Relaxed structures from a DFT study of interstitial Cl at the 90° Shockley partial in Ge (Fd-3m)

They can include metastable forms and reference structures, such as a clean host or a free molecule. Learned potentials proposed many of the starting structures, and made any amorphous part.

The host after the guest has left (Ge576), relaxed in r2SCAN:
576
Lattice="19.6666 -19.7399 -0.006 21.9507 19.7399 -0.0039 0 0 16.0607" pbc="T T T"
Ge 17.202 -13.553 0.025
Ge 24.119 -13.555 0.037
Ge 19.511 -12.738 0.024
Ge 26.387 -12.68 0.034
Ge 12.487 -10.254 0.018
Ge 26.352 -10.242 -0.008
Ge 7.808 -6.953 0.042
Ge 10.138 -6.047 0.041
Ge 33.153 -2.874 0.013
Ge 36.956 2.892 0.048
Ge 32.227 3.625 0.016
Ge 32.155 6.111 0.013
Ge 34.467 6.999 0.021
Ge 27.433 9.433 -0.001
Ge 29.766 10.283 0.019
Ge 15.838 12.71 0.005
Ge 22.723 12.74 0.021
Ge 18.113 13.57 0.012
Ge 25.037 13.558 0.033
Ge 18.012 16.025 0.044
Ge 21.951 -16.855 0.077
Ge 17.311 -16.015 0.052
Ge 10.126 -3.524 0.066
Ge 5.289 -2.875 0.096
Ge 32.895 -0.395 0.102
Ge 39.688 -0.407 0.105
Ge 37.359 0.436 0.114
Ge 9.05 3.03 0.116
Ge 4.556 3.728 0.09
Ge 24.932 16.022 0.068
Ge 20.29 16.863 0.057
Ge 4.954 -0.412 0.245
Ge 2.604 0.42 0.161
Ge 9.495 0.651 0.543
Ge 11.867 0.668 1.5
Ge 16.45 -0.415 1.779
Ge 18.808 0.41 1.849
Ge 25.772 0.351 1.782
Ge 32.08 -7.059 1.95
Ge 20.772 -3.702 1.927
Ge 27.548 -3.744 1.93
Ge 13.733 -3.632 1.904
Ge 16.133 -2.865 1.905
Ge 23.099 -2.866 1.926
Ge 23.4 -0.412 1.88
Ge 26.11 2.807 1.919
Ge 19.113 2.864 1.905
Ge 12.318 3.049 1.869
Ge 28.537 3.557 1.914
Ge 21.45 3.697 1.919
Ge 14.63 3.757 1.888
Ge 14.689 6.198 1.93
Ge 16.989 7.004 1.949
Ge 10.133 7.109 1.947
Ge 13.701 -13.569 2.04
Ge 20.672 -13.564 2.04
Ge 16.019 -12.736 2.03
Ge 22.966 -12.737 2.039
Ge 15.985 -10.264 2
Ge 22.92 -10.28 2
Ge 29.782 -10.214 1.95
Ge 18.309 -9.453 1.994
Ge 11.3 -9.425 2.029
Ge 25.211 -9.438 1.997
Ge 18.337 -6.987 1.959
Ge 25.223 -6.993 1.968
Ge 11.31 -6.917 2.037
Ge 20.662 -6.165 1.957
Ge 27.519 -6.18 1.957
Ge 34.351 -6.196 1.988
Ge 13.668 -6.117 1.956
Ge 34.27 -3.755 2.001
Ge 29.863 -3.036 1.992
Ge 36.524 -2.879 2.043
Ge 28.58 6.064 1.958
Ge 21.56 6.163 1.955
Ge 30.928 6.913 2.011
Ge 23.893 6.98 1.965
Ge 23.923 9.45 1.996
Ge 30.932 9.422 2.025
Ge 17.006 9.454 1.98
Ge 12.438 10.261 1.951
Ge 19.302 10.285 1.989
Ge 26.254 10.264 2.005
Ge 19.259 12.744 2.018
Ge 26.226 12.742 2.036
Ge 21.558 13.566 2.03
Ge 18.492 -16.849 2.07
Ge 20.785 -16.024 2.077
Ge 6.598 -6.153 2.055
Ge 6.518 -3.677 2.093
Ge 8.835 -2.772 2.111
Ge 36.241 -0.416 2.11
Ge 40.77 0.426 2.128
Ge 33.434 2.808 2.054
Ge 5.701 2.895 2.109
Ge 35.739 3.701 2.059
Ge 7.923 3.826 2.112
Ge 7.861 6.26 2.054
Ge 21.449 16.026 2.063
Ge 23.745 16.85 2.081
Ge 30.331 -0.655 2.249
Ge 1.493 -0.421 2.162
Ge 33.896 0.366 2.181
Ge 6.062 0.44 2.28
Ge 8.44 -0.328 2.478
Ge 12.935 -0.314 3.581
Ge 15.332 0.424 3.763
Ge 17.278 -3.703 3.922
Ge 24.194 -3.699 3.947
Ge 19.634 -2.881 3.929
Ge 26.502 -2.882 3.948
Ge 12.564 -2.764 3.902
Ge 19.915 -0.423 3.87
Ge 26.676 -0.419 3.898
Ge 22.262 0.414 3.883
Ge 15.681 2.871 3.887
Ge 22.584 2.869 3.925
Ge 18 3.695 3.913
Ge 24.954 3.679 3.921
Ge 11.272 3.936 3.901
Ge 11.273 6.339 3.942
Ge 13.589 7.044 3.94
Ge 17.196 -13.561 4.043
Ge 19.506 -12.743 4.042
Ge 12.46 -10.294 4.034
Ge 19.466 -10.279 4.007
Ge 26.34 -10.262 4.008
Ge 14.797 -9.456 4.003
Ge 21.774 -9.455 4.003
Ge 28.63 -9.45 3.965
Ge 14.825 -6.971 3.969
Ge 21.797 -6.993 3.972
Ge 28.619 -7.034 3.96
Ge 30.937 -6.345 3.972
Ge 17.175 -6.171 3.961
Ge 24.102 -6.158 3.971
Ge 30.925 -3.955 3.979
Ge 33.133 -2.993 4.018
Ge 32.498 -0.622 3.985
Ge 28.991 0.344 3.991
Ge 29.607 2.757 3.985
Ge 32.079 3.505 4.033
Ge 32.077 6.029 4.028
Ge 18.104 6.157 3.951
Ge 25.052 6.151 3.967
Ge 27.41 6.941 3.969
Ge 34.411 6.94 4.037
Ge 20.418 6.988 3.964
Ge 27.431 9.433 4.005
Ge 13.584 9.466 3.958
Ge 20.446 9.453 3.994
Ge 15.87 10.294 3.982
Ge 22.76 10.273 4.004
Ge 29.766 10.279 4.033
Ge 15.823 12.738 4.007
Ge 22.722 12.739 4.035
Ge 18.106 13.574 4.025
Ge 25.037 13.556 4.047
Ge 21.946 -16.862 4.094
Ge 17.302 -16.024 4.072
Ge 24.112 -13.565 4.053
Ge 26.38 -12.696 4.051
Ge 7.809 -6.955 4.057
Ge 10.139 -6.047 4.056
Ge 10.127 -3.524 4.08
Ge 5.289 -2.875 4.112
Ge 39.638 -0.416 4.126
Ge 37.288 0.41 4.146
Ge 36.948 2.873 4.07
Ge 9.053 3.03 4.13
Ge 4.552 3.72 4.107
Ge 17.998 16.027 4.056
Ge 24.932 16.021 4.084
Ge 20.279 16.859 4.071
Ge 2.598 0.414 4.183
Ge 4.952 -0.414 4.263
Ge 9.501 0.652 4.556
Ge 11.872 0.668 5.514
Ge 30.31 -0.581 5.81
Ge 16.445 -0.416 5.799
Ge 20.758 -3.707 5.948
Ge 13.731 -3.634 5.919
Ge 29.868 -2.992 5.943
Ge 16.13 -2.867 5.922
Ge 23.313 -0.408 5.925
Ge 18.802 0.411 5.873
Ge 25.636 0.424 5.922
Ge 19.111 2.865 5.921
Ge 12.32 3.05 5.884
Ge 21.448 3.698 5.935
Ge 14.633 3.757 5.903
Ge 14.691 6.199 5.944
Ge 13.666 -13.613 6.05
Ge 15.992 -12.761 6.041
Ge 15.97 -10.285 6.015
Ge 22.917 -10.283 6.016
Ge 29.783 -10.225 5.967
Ge 18.298 -9.465 6.009
Ge 11.294 -9.431 6.043
Ge 25.207 -9.442 6.011
Ge 32.091 -7.1 5.973
Ge 18.328 -6.997 5.976
Ge 25.22 -6.997 5.981
Ge 20.654 -6.172 5.975
Ge 27.516 -6.19 5.964
Ge 34.345 -6.198 6.013
Ge 13.664 -6.12 5.972
Ge 27.576 -3.753 5.951
Ge 34.276 -3.753 6.037
Ge 23.083 -2.87 5.952
Ge 33.348 2.737 6.049
Ge 26.059 2.866 5.959
Ge 28.459 3.656 5.976
Ge 28.546 6.13 6.002
Ge 21.56 6.163 5.969
Ge 30.913 6.907 6.035
Ge 16.991 7.006 5.959
Ge 23.894 6.981 5.977
Ge 10.133 7.101 5.964
Ge 23.923 9.45 6.009
Ge 30.928 9.418 6.042
Ge 17.004 9.457 5.986
Ge 12.445 10.23 5.975
Ge 19.302 10.285 6.003
Ge 26.254 10.262 6.018
Ge 19.256 12.744 6.031
Ge 26.226 12.739 6.049
Ge 21.556 13.562 6.045
Ge 18.488 -16.856 6.084
Ge 20.781 -16.029 6.092
Ge 20.669 -13.569 6.055
Ge 22.962 -12.741 6.054
Ge 11.308 -6.92 6.051
Ge 6.599 -6.154 6.069
Ge 6.519 -3.678 6.107
Ge 36.522 -2.863 6.056
Ge 8.837 -2.773 6.125
Ge 36.077 -0.42 6.123
Ge 33.587 0.242 6.109
Ge 40.742 0.416 6.139
Ge 5.703 2.891 6.123
Ge 35.677 3.646 6.059
Ge 7.925 3.823 6.126
Ge 7.861 6.255 6.069
Ge 21.443 16.023 6.075
Ge 23.74 16.846 6.096
Ge 1.476 -0.426 6.179
Ge 6.07 0.438 6.291
Ge 8.446 -0.329 6.49
Ge 12.935 -0.314 7.598
Ge 29.115 0.321 7.771
Ge 15.331 0.426 7.784
Ge 30.93 -3.929 7.936
Ge 17.274 -3.703 7.94
Ge 26.514 -2.876 7.95
Ge 12.563 -2.764 7.918
Ge 19.897 -0.421 7.904
Ge 26.765 -0.42 7.898
Ge 22.234 0.425 7.938
Ge 15.682 2.874 7.905
Ge 18.003 3.697 7.933
Ge 11.271 3.933 7.918
Ge 12.458 -10.296 8.048
Ge 19.463 -10.282 8.021
Ge 26.343 -10.258 8.022
Ge 14.795 -9.458 8.018
Ge 21.773 -9.455 8.018
Ge 28.634 -9.447 7.978
Ge 14.824 -6.972 7.985
Ge 21.799 -6.992 7.987
Ge 28.626 -7.03 7.969
Ge 30.94 -6.326 7.964
Ge 17.174 -6.172 7.978
Ge 24.106 -6.157 7.985
Ge 24.202 -3.697 7.963
Ge 19.628 -2.88 7.951
Ge 29.612 2.757 7.969
Ge 22.565 2.879 7.957
Ge 32.078 3.497 8.045
Ge 24.925 3.704 7.97
Ge 18.105 6.161 7.967
Ge 25.039 6.17 7.996
Ge 11.273 6.334 7.96
Ge 34.409 6.937 8.049
Ge 13.591 7.033 7.961
Ge 20.421 6.986 7.982
Ge 27.39 6.977 8.01
Ge 13.588 9.451 7.982
Ge 20.447 9.45 8.009
Ge 27.423 9.455 8.034
Ge 15.874 10.281 7.996
Ge 22.763 10.267 8.022
Ge 29.764 10.283 8.05
Ge 15.829 12.721 8.018
Ge 22.724 12.734 8.049
Ge 18.106 13.573 8.04
Ge 21.953 -16.861 8.104
Ge 17.288 -16.032 8.079
Ge 17.187 -13.568 8.053
Ge 24.116 -13.562 8.066
Ge 19.5 -12.746 8.054
Ge 26.383 -12.693 8.065
Ge 7.808 -6.954 8.072
Ge 10.138 -6.047 8.071
Ge 10.127 -3.524 8.095
Ge 33.145 -2.996 8.072
Ge 5.29 -2.878 8.125
Ge 39.6 -0.419 8.136
Ge 37.222 0.398 8.131
Ge 36.928 2.865 8.071
Ge 9.053 3.028 8.146
Ge 4.556 3.722 8.119
Ge 32.078 6.024 8.05
Ge 25.039 13.548 8.063
Ge 17.997 16.029 8.065
Ge 24.933 16.014 8.096
Ge 20.276 16.86 8.084
Ge 2.61 0.416 8.183
Ge 32.608 -0.614 8.328
Ge 4.959 -0.416 8.271
Ge 9.5 0.65 8.572
Ge 11.87 0.668 9.53
Ge 30.316 -0.651 9.618
Ge 16.444 -0.415 9.822
Ge 13.73 -3.633 9.935
Ge 29.899 -3.041 9.934
Ge 16.129 -2.866 9.94
Ge 23.366 -0.407 9.939
Ge 18.799 0.412 9.907
Ge 25.714 0.42 9.931
Ge 19.11 2.866 9.946
Ge 12.319 3.049 9.901
Ge 14.632 3.757 9.922
Ge 15.976 -10.276 10.029
Ge 22.922 -10.277 10.03
Ge 29.782 -10.222 9.983
Ge 18.303 -9.459 10.023
Ge 25.213 -9.436 10.025
Ge 32.087 -7.085 9.978
Ge 18.333 -6.992 9.991
Ge 25.228 -6.989 9.996
Ge 20.66 -6.167 9.99
Ge 27.528 -6.185 9.975
Ge 34.361 -6.234 10.031
Ge 13.665 -6.119 9.987
Ge 20.768 -3.702 9.962
Ge 27.584 -3.746 9.958
Ge 23.097 -2.864 9.967
Ge 26.076 2.867 9.976
Ge 28.478 3.643 9.981
Ge 21.447 3.699 9.973
Ge 28.553 6.121 10.013
Ge 14.69 6.199 9.967
Ge 21.559 6.165 9.995
Ge 30.915 6.914 10.05
Ge 16.99 7.007 9.977
Ge 23.893 6.98 10.014
Ge 10.133 7.104 9.979
Ge 23.923 9.45 10.035
Ge 17.005 9.458 10.005
Ge 12.441 10.241 9.986
Ge 19.303 10.283 10.017
Ge 19.259 12.741 10.042
Ge 18.496 -16.852 10.087
Ge 20.788 -16.024 10.1
Ge 13.679 -13.592 10.063
Ge 20.673 -13.564 10.065
Ge 16.003 -12.75 10.055
Ge 22.967 -12.736 10.066
Ge 11.296 -9.428 10.057
Ge 11.309 -6.919 10.066
Ge 6.598 -6.154 10.085
Ge 34.294 -3.804 10.058
Ge 6.518 -3.678 10.122
Ge 36.525 -2.885 10.078
Ge 8.836 -2.773 10.14
Ge 40.77 0.422 10.118
Ge 33.386 2.772 10.078
Ge 5.702 2.892 10.138
Ge 35.709 3.673 10.072
Ge 7.924 3.824 10.141
Ge 7.861 6.256 10.084
Ge 30.929 9.423 10.057
Ge 26.253 10.262 10.052
Ge 26.225 12.739 10.074
Ge 21.558 13.562 10.057
Ge 21.448 16.023 10.085
Ge 23.745 16.846 10.106
Ge 1.494 -0.426 10.173
Ge 36.151 -0.429 10.186
Ge 33.747 0.311 10.286
Ge 6.067 0.438 10.305
Ge 8.444 -0.329 10.506
Ge 12.929 -0.314 11.615
Ge 29.292 0.324 11.727
Ge 15.322 0.425 11.8
Ge 12.561 -2.764 11.933
Ge 19.933 -0.421 11.92
Ge 26.881 -0.407 11.903
Ge 15.678 2.871 11.922
Ge 17.995 3.699 11.95
Ge 11.271 3.935 11.933
Ge 19.473 -10.271 12.035
Ge 26.347 -10.252 12.037
Ge 14.802 -9.448 12.032
Ge 21.783 -9.445 12.032
Ge 28.638 -9.435 11.993
Ge 14.829 -6.965 11.999
Ge 21.81 -6.982 12.002
Ge 28.632 -7.014 11.988
Ge 30.95 -6.31 11.978
Ge 17.179 -6.167 11.992
Ge 24.119 -6.144 11.999
Ge 30.956 -3.909 11.965
Ge 17.282 -3.7 11.954
Ge 24.224 -3.682 11.975
Ge 19.638 -2.877 11.965
Ge 26.543 -2.859 11.961
Ge 22.291 0.412 11.964
Ge 29.678 2.77 11.963
Ge 22.591 2.869 11.98
Ge 24.963 3.674 12.01
Ge 25.054 6.147 12.022
Ge 18.102 6.162 11.983
Ge 11.273 6.338 11.976
Ge 27.413 6.934 12.045
Ge 13.587 7.048 11.978
Ge 20.415 6.991 12
Ge 13.582 9.471 12.001
Ge 20.445 9.454 12.026
Ge 15.876 10.28 12.019
Ge 22.759 10.275 12.04
Ge 15.835 12.719 12.049
Ge 21.949 -16.858 12.118
Ge 17.319 -16.014 12.088
Ge 17.205 -13.552 12.065
Ge 24.116 -13.559 12.081
Ge 19.515 -12.735 12.067
Ge 26.384 -12.688 12.079
Ge 12.466 -10.281 12.062
Ge 7.808 -6.953 12.088
Ge 10.138 -6.047 12.085
Ge 10.126 -3.524 12.111
Ge 33.196 -3.021 12.087
Ge 5.289 -2.875 12.14
Ge 39.689 -0.411 12.131
Ge 37.361 0.43 12.122
Ge 36.968 2.887 12.079
Ge 32.119 3.54 12.062
Ge 4.554 3.724 12.134
Ge 32.095 6.055 12.064
Ge 34.426 6.957 12.065
Ge 27.433 9.428 12.059
Ge 29.765 10.283 12.066
Ge 22.722 12.74 12.065
Ge 18.114 13.566 12.054
Ge 25.036 13.557 12.081
Ge 18.011 16.019 12.082
Ge 24.932 16.022 12.113
Ge 20.289 16.858 12.097
Ge 2.604 0.417 12.195
Ge 9.052 3.031 12.161
Ge 4.955 -0.413 12.285
Ge 32.762 -0.636 12.407
Ge 9.495 0.652 12.589
Ge 11.865 0.667 13.547
Ge 30.473 -0.652 13.614
Ge 16.445 -0.415 13.829
Ge 13.732 -3.631 13.949
Ge 18.801 0.413 13.906
Ge 12.317 3.049 13.916
Ge 14.629 3.758 13.936
Ge 15.989 -10.258 14.043
Ge 22.927 -10.272 14.046
Ge 29.784 -10.212 14
Ge 18.314 -9.448 14.038
Ge 25.218 -9.427 14.04
Ge 18.342 -6.983 14.004
Ge 25.236 -6.98 14.013
Ge 32.081 -7.05 14.01
Ge 20.668 -6.161 14.004
Ge 27.534 -6.159 13.992
Ge 13.667 -6.115 14.001
Ge 20.784 -3.697 13.974
Ge 27.573 -3.717 13.996
Ge 29.896 -3.01 13.95
Ge 16.132 -2.865 13.953
Ge 23.115 -2.86 13.985
Ge 23.471 -0.413 13.951
Ge 25.881 0.338 14.034
Ge 26.134 2.804 14.008
Ge 19.111 2.867 13.955
Ge 28.561 3.538 14.039
Ge 21.447 3.7 13.978
Ge 14.688 6.199 13.978
Ge 21.558 6.165 14.005
Ge 16.989 7.003 13.994
Ge 23.891 6.982 14.02
Ge 10.133 7.111 13.995
Ge 17.007 9.452 14.023
Ge 23.922 9.451 14.045
Ge 12.438 10.267 14.009
Ge 19.302 10.284 14.035
Ge 18.496 -16.845 14.109
Ge 20.789 -16.02 14.119
Ge 13.709 -13.557 14.076
Ge 20.676 -13.56 14.083
Ge 16.028 -12.728 14.068
Ge 22.97 -12.731 14.082
Ge 11.301 -9.422 14.073
Ge 11.311 -6.915 14.08
Ge 6.598 -6.153 14.1
Ge 34.365 -6.22 14.061
Ge 34.293 -3.788 14.107
Ge 6.517 -3.676 14.138
Ge 36.539 -2.891 14.09
Ge 36.333 -0.42 14.147
Ge 33.462 2.817 14.067
Ge 35.76 3.715 14.079
Ge 28.59 6.054 14.051
Ge 7.862 6.261 14.1
Ge 30.931 6.92 14.071
Ge 30.933 9.427 14.071
Ge 26.253 10.265 14.059
Ge 19.26 12.743 14.063
Ge 26.226 12.742 14.085
Ge 21.559 13.565 14.076
Ge 21.45 16.026 14.106
Ge 23.746 16.852 14.125
Ge 8.835 -2.772 14.156
Ge 1.501 -0.419 14.198
Ge 34.036 0.394 14.188
Ge 40.781 0.429 14.151
Ge 5.701 2.895 14.154
Ge 7.923 3.828 14.157
Ge 6.062 0.44 14.322
Ge 8.439 -0.329 14.522
Ge 12.931 -0.315 15.629
Ge 15.326 0.424 15.81
Ge 12.563 -2.765 15.948
Ge 19.934 -0.418 15.912
Ge 22.291 0.411 15.932
Ge 15.679 2.872 15.934
Ge 11.269 3.935 15.948
Ge 21.777 -9.452 16.048
Ge 14.818 -9.43 16.048
Ge 28.643 -9.416 16.009
Ge 14.838 -6.952 16.014
Ge 21.803 -6.993 16.017
Ge 28.638 -6.991 16.006
Ge 17.186 -6.159 16.006
Ge 24.108 -6.156 16.016
Ge 30.946 -6.238 16.01
Ge 30.935 -3.815 16.012
Ge 17.288 -3.694 15.966
Ge 24.224 -3.705 15.992
Ge 19.644 -2.873 15.973
Ge 26.508 -2.805 15.992
Ge 27.226 -0.438 15.982
Ge 30.453 0.278 15.974
Ge 29.898 2.736 16.019
Ge 22.593 2.869 15.977
Ge 17.997 3.697 15.962
Ge 24.962 3.678 15.989
Ge 25.052 6.149 16.02
Ge 18.102 6.16 15.999
Ge 11.272 6.338 15.989
Ge 27.409 6.941 16.033
Ge 13.586 7.044 15.989
Ge 20.416 6.99 16.012
Ge 13.584 9.466 16.009
Ge 20.445 9.454 16.041
Ge 15.877 10.274 16.034
Ge 19.469 -10.276 16.051
Ge 22.76 10.274 16.053
